[HSE06 (partly with r²SCAN force constants) + T-matrix and Boltzmann transport] monoclinic Ga2O3, Ce_Ga center, 1×10²⁰ defects per cm³ on octahedral gallium sites, each of charge +1, ignoring scattering by free electrons and holes (remark: the same calculation in r2SCAN missed its lab check on dopants that give free carriers; the defect's scattering is probably a little low): mean phonon-defect scattering rate (1.5 THz) = 17 ns⁻¹, mean phonon-defect scattering rate (2 THz) = 100 ns⁻¹, mean phonon-defect scattering rate (3 THz) = 110 ns⁻¹, mean phonon-defect scattering rate (4 THz) = 90 ns⁻¹, mean phonon-defect scattering rate (6 THz) = 86 ns⁻¹
[PBEsol (partly with r²SCAN force constants) + T-matrix and Boltzmann transport] cubic diamond (C), W_C center, 1 × 10²⁰ cm⁻³ defects in the -1 charge state, 1 unpaired electron each, excluding scattering by free carriers (remark: the same calculation in r2SCAN missed its lab check on dopants that give free carriers; leaves out scattering by the defect's spin or reorientation; rough, as its electronic state depends on the k-points; rough, as its distortion may be an artifact of one k-point; the force constants are rough; sensitive to a small gap between the defect's levels): mean phonon-defect scattering rate (4 THz) = 1000 ns⁻¹, mean phonon-defect scattering rate (6 THz) = 100 ns⁻¹, mean phonon-defect scattering rate (8 THz) = 56 ns⁻¹, mean phonon-defect scattering rate (12 THz) = 120 ns⁻¹, mean phonon-defect scattering rate (16 THz) = 200 ns⁻¹, mean phonon-defect scattering rate (24 THz) = 130 ns⁻¹
[PBEsol (partly with r²SCAN force constants) + T-matrix and Boltzmann transport] 4H-SiC (P63mc), La_C center, 4H polytype, hexagonal C site, charge state +3, La relaxed off-center, free-carrier scattering neglected, defect concentration 1×10²⁰ cm⁻³ (remark: the same calculation in r2SCAN missed its lab check on dopants that give free carriers; the defect's scattering is probably a little low; from a small supercell, whose images affect the defect strongly): mean phonon-defect scattering rate (2 THz) = 12 ns⁻¹, mean phonon-defect scattering rate (3 THz) = 390 ns⁻¹, mean phonon-defect scattering rate (4 THz) = 290 ns⁻¹, mean phonon-defect scattering rate (6 THz) = 140 ns⁻¹, mean phonon-defect scattering rate (8 THz) = 220 ns⁻¹, mean phonon-defect scattering rate (12 THz) = 200 ns⁻¹
[PBEsol (partly with r²SCAN force constants) + T-matrix and Boltzmann transport] cubic ZnTe, C_Te center, 1×10²⁰ cm⁻³ of defects in the -2 charge state, neglecting phonon-carrier scattering (remark: the same calculation in r2SCAN missed its lab check on dopants that give free carriers; the defect's scattering is probably a little low): mean phonon-defect scattering rate (0.5 THz) = 0.16 ns⁻¹, mean phonon-defect scattering rate (1 THz) = 3.1 ns⁻¹, mean phonon-defect scattering rate (1.5 THz) = 40 ns⁻¹, mean phonon-defect scattering rate (2 THz) = 87 ns⁻¹
[PBEsol (partly with r²SCAN force constants) + T-matrix and Boltzmann transport] baddeleyite (ZrO2), Ni_i center, 1×10²⁰ cm⁻³ of defects in the +2 charge state, neglecting phonon-carrier scattering (remark: the same calculation in r2SCAN missed its lab check on dopants that give free carriers; the defect's scattering is probably a little low; the host's anharmonic force constants fit less well than usual): mean phonon-defect scattering rate (1.5 THz) = 3.1 ns⁻¹, mean phonon-defect scattering rate (2 THz) = 7.2 ns⁻¹, mean phonon-defect scattering rate (3 THz) = 42 ns⁻¹, mean phonon-defect scattering rate (4 THz) = 100 ns⁻¹, mean phonon-defect scattering rate (6 THz) = 130 ns⁻¹, mean phonon-defect scattering rate (8 THz) = 150 ns⁻¹
[r²SCAN + T-matrix and Boltzmann transport] alpha-Al2O3, P_i center, 1×10²⁰ cm⁻³ of defects in the -1 charge state, neglecting phonon-carrier scattering (remark: this method missed its lab check on dopants that give free carriers; the defect's scattering is probably a little low): mean phonon-defect scattering rate (2 THz) = 4.1 ns⁻¹, mean phonon-defect scattering rate (3 THz) = 33 ns⁻¹, mean phonon-defect scattering rate (4 THz) = 360 ns⁻¹, mean phonon-defect scattering rate (6 THz) = 300 ns⁻¹, mean phonon-defect scattering rate (8 THz) = 250 ns⁻¹, mean phonon-defect scattering rate (12 THz) = 270 ns⁻¹
[PBEsol (partly with r²SCAN force constants) + T-matrix and Boltzmann transport] wurtzite InN (P63mc), interstitial O, charge +1, 1 unpaired electron, no free-carrier scattering, 1e20 defects/cm³ (remark: the same calculation in r2SCAN missed its lab check on dopants that give free carriers; the defect's scattering is probably a little low; leaves out scattering by the defect's spin or reorientation; from a small supercell, whose images affect the defect strongly; the host's gap nearly or wholly closes in this functional; rough, as an atom is too loosely held to be harmonic): mean phonon-defect scattering rate (0.5 THz) = 0.030 ns⁻¹, mean phonon-defect scattering rate (1 THz) = 0.79 ns⁻¹, mean phonon-defect scattering rate (1.5 THz) = 12 ns⁻¹, mean phonon-defect scattering rate (2 THz) = 91 ns⁻¹, mean phonon-defect scattering rate (3 THz) = 56 ns⁻¹, mean phonon-defect scattering rate (4 THz) = 38 ns⁻¹
[PBEsol (partly with r²SCAN force constants) + T-matrix and Boltzmann transport] zinc-blende InP (F-43m), interstitial Ni, charge +1, 1 unpaired electron, no free-carrier scattering, 1e20 defects/cm³ (remark: the same calculation in r2SCAN missed its lab check on dopants that give free carriers; the defect's scattering is probably a little low; leaves out scattering by the defect's spin or reorientation; from a small supercell, whose images affect the defect strongly; sensitive to a small gap between the defect's levels): mean phonon-defect scattering rate (0.5 THz) = 0.052 ns⁻¹, mean phonon-defect scattering rate (1 THz) = 2.4 ns⁻¹, mean phonon-defect scattering rate (1.5 THz) = 60 ns⁻¹, mean phonon-defect scattering rate (2 THz) = 56 ns⁻¹, mean phonon-defect scattering rate (3 THz) = 40 ns⁻¹